Simulation summary

Compound, Space group, Case, Functional, Remark, Result
wurtzite InN, -, "+1.5% biaxial strain in (0001), no Poisson relaxation", MACE-MPA-0 (machine-learned potential), -, strain energy E_s 6.024 meV atom⁻¹; half-trace of the in-plane stress tensor (compression negative) 3.836 GPa
TiSiO4, "P63mc, #186", "+1% biaxial strain in (0001), no Poisson relaxation", MACE-MPA-0+D3(BJ) (machine-learned potential), -, strain energy E_s 3.083 meV atom⁻¹; half-trace of the in-plane stress tensor (compression negative) 2.340 GPa
Co-Ag compound Co3Ag, "Pmmm, #47", (001) plane strained biaxially by +1.5%, PBEsol, doubtful, strain energy E_s 4.616 meV atom⁻¹
BiSb3Te6, R3m, +0.75% biaxial strain in the (0001) plane, PET-OMat-S+D3(BJ) (machine-learned potential), -, strain energy E_s 0.422 meV atom⁻¹; half-trace of the in-plane stress tensor (compression negative) 0.276 GPa
cristobalite-like BPO4, -, uniaxially strained by +1% along [100], PBE, -, strain energy E_s 0.191 meV atom⁻¹; axial stress under uniaxial loading (tensile positive) 1.174 GPa
Ga3PAs2, "Imm2, #44", "uniaxial ε_[001] = -2.25%, ε_⊥ = 0", GFN1-xTB (tight binding), -, strain energy E_s 3.399 meV atom⁻¹; axial stress under uniaxial loading (tensile positive) -2.073 GPa
Sn3SeTe2, P-3m1, -0.75% biaxial strain in the (0001) plane, PET-OMAD-S (machine-learned potential), -, strain energy E_s 0.487 meV atom⁻¹; half-trace of the in-plane stress tensor (compression negative) -0.357 GPa
SrSn2As2, R-3m, -1.6% biaxial strain in the (0001) plane, PBEsol, -, strain energy E_s 4.736 meV atom⁻¹; half-trace of the in-plane stress tensor (compression negative) -1.737 GPa
GeSi4C5, I-4m2, +1.2% uniaxial strain along [110], GFN1-xTB (tight binding), -, strain energy E_s 1.219 meV atom⁻¹; axial stress under uniaxial loading (tensile positive) 2.863 GPa
MgZn2O3 (magnesium zinc oxide), "P-3m1, #164", (0001) plane strained biaxially by +1.5%, SevenNet-0 (machine-learned potential), -, strain energy E_s 4.108 meV atom⁻¹; half-trace of the in-plane stress tensor (compression negative) 4.341 GPa
LaRu3Si2 (lanthanum ruthenium silicide), "P6/mmm, #191", uniaxially strained by +1.5% along [0001], MACE-MPA-0 (machine-learned potential), -, strain energy E_s 1.160 meV atom⁻¹; axial stress under uniaxial loading (tensile positive) 1.434 GPa
rutile-type CoF2, -, applied [100]–[001] shear of +6.75%, MACE-MPA-0 (machine-learned potential), -, strain energy E_s 4.963 meV atom⁻¹; shear stress 1.941 GPa
SnGeSi2O8, "P3, #143", "+2.4% biaxial strain in (0001), no Poisson relaxation", rigid-ion Morse (force field), -, strain energy E_s 9.142 meV atom⁻¹; half-trace of the in-plane stress tensor (compression negative) 2.917 GPa
SnSi5Ge6, "C2, #5", "uniaxial ε_[010] = +3%, ε_⊥ = 0", PBEsol, doubtful, strain energy E_s 7.699 meV atom⁻¹
ScZnInO4 (scandium zinc indium oxide), "R3m, #160", (0001) plane strained biaxially by +1%, PBEsol, -, strain energy E_s 2.273 meV atom⁻¹; half-trace of the in-plane stress tensor (compression negative) 3.045 GPa
Ga6P3As2Sb, Cm, -1% biaxial strain in the (010) plane, PBEsol, -, strain energy E_s 2.400 meV atom⁻¹; half-trace of the in-plane stress tensor (compression negative) -1.618 GPa
Mo2S3Se, "P3m1, #156", uniaxially strained by +1% along [11-20], LDA, -, strain energy E_s 1.041 meV atom⁻¹; axial stress under uniaxial loading (tensile positive) 2.103 GPa
LiBr (lithium bromide), "P63/mmc, #194", (10-10) plane strained biaxially by -3%, PBE+SOC, -, strain energy E_s 6.928 meV atom⁻¹; half-trace of the in-plane stress tensor (compression negative) -1.867 GPa
MoTe2 (molybdenum telluride), -, "nanosheet, uniaxial strain of +3% in the sheet plane, transverse to the shortest primitive vector", r2SCAN, -, strain energy E_s 7.968 meV atom⁻¹; uniaxial stress as force per unit width (positive for tension) 2.266 N/m
Cd3S2Se, "C2/m, #12", (001) plane strained biaxially by -2.4%, PBEsol, -, strain energy E_s 10.54 meV atom⁻¹; half-trace of the in-plane stress tensor (compression negative) -3.266 GPa
NbMoN2 (niobium molybdenum nitride), "P-3m1, #164", "uniaxial ε_[0001] = -4.5%, ε_⊥ = 0", r2SCAN, doubtful, strain energy E_s 57.51 meV atom⁻¹
SiC3, "P-4m2, #115", (001) plane strained biaxially by +3%, LDA, -, strain energy E_s 26.47 meV atom⁻¹; half-trace of the in-plane stress tensor (compression negative) 17.00 GPa
SnGe3Te4, "Pm, #6", "-3% biaxial strain in (001), no Poisson relaxation", rev-vdW-DF2, -, strain energy E_s 13.74 meV atom⁻¹; half-trace of the in-plane stress tensor (compression negative) -2.622 GPa
Sn4GeS5Se5, "P3m1, #156", uniaxially strained by -1% along [11-20], PET-OMat-S+D3(BJ) (machine-learned potential), -, strain energy E_s 0.717 meV atom⁻¹; axial stress under uniaxial loading (tensile positive) -0.970 GPa